PBEsol+DMFT run on Tl2VSCl5 (I4mm), +2% biaxial strain in the (001) plane finished: theoretical band gap = 0.84 eV